DFT results

r2SCAN+rVV10 gives free-standing monolayer 2H-WS2 (remark: such values missed their lab check) a valence band maximum relative to the vacuum level of -5.95 eV. r2SCAN+rVV10 gives bare monoclinic ZrO2(001) (remark: the surface is metastable, as it has a lower form; a thin slab's edges, which may be those of its other face) a valence band maximum relative to the vacuum level of -7.34 eV and a conduction band minimum relative to the vacuum level of -3.36 eV. r2SCAN+rVV10 gives free-standing monolayer 2H-MoTe2 (remark: such values missed their lab check) a valence band maximum relative to the vacuum level of -5.08 eV. HSE06//r2SCAN+rVV10 gives Si(111), with one OH on each top Si atom (remark: an idealized termination; a thin slab's edges, which may be those of its other face) a valence band maximum relative to the vacuum level of -4.69 eV and a conduction band minimum relative to the vacuum level of -3.17 eV. r2SCAN+rVV10 gives chlorinated monoclinic HfO2(-111), with 2.3 terminal Cl and 6.9 bridging Cl per nm² (remark: a thin slab's edges, which may be those of its other face) a valence band maximum relative to the vacuum level of -7.85 eV and a conduction band minimum relative to the vacuum level of -4.40 eV. r2SCAN+rVV10 predicts that free-standing monolayer BiOCl (remark: such values missed their lab check) has a valence band maximum relative to the vacuum level of -7.71 eV. HSE06//r2SCAN+rVV10 predicts that amorphous Al2O3 with 7.2 F per nm² (remark: one small patch, and a learned potential made the glass; the surface is metastable, as it has a lower form; a thin slab's edges, which may be those of its other face) has a valence band maximum relative to the vacuum level of -9.28 eV and a conduction band minimum relative to the vacuum level of -3.71 eV. r2SCAN+rVV10 predicts that amorphous Si2N2O with 1.7 NH2, 3.4 OH and 3.4 NH per nm² (remark: one small patch, and a learned potential made the glass; the surface is metastable, as it has a lower form; a thin slab's edges, which may be those of its other face) has a valence band maximum relative to the vacuum level of -5.58 eV. HSE predicts that free-standing monolayer PdS2 (pentagonal) (remark: such values missed their lab check) has a valence band maximum relative to the vacuum level of -6.20 eV. rev-vdW-DF2 gives free-standing monolayer WSi2N4 (remark: such values missed their lab check) a valence band maximum relative to the vacuum level of -5.35 eV. HSE06//r2SCAN+rVV10 predicts that bare 4H-SiC(11-20) (remark: a thin slab's edges, which may be those of its other face) has a valence band maximum relative to the vacuum level of -5.95 eV and a conduction band minimum relative to the vacuum level of -4.39 eV. r2SCAN+rVV10 with spin–orbit coupling predicts that free-standing monolayer MoSSe (Janus 2H) (remark: such values missed their lab check) has a valence band maximum relative to the vacuum level of -5.82 eV.